Calculated properties

Mo2Ni2Ge3Si in Pm by TPSS (remark: doubtful: it includes the strain energy of another functional's geometry) -> formation energy -0.14 eV/atom